DFT results

Calculations on SrY3Au4Al4 (Pm) with r²SCAN yield an average distance from Sr to its 16 nearest neighbors of 3.420 Å and an average distance from Y to its 16 nearest neighbors of 3.359 Å.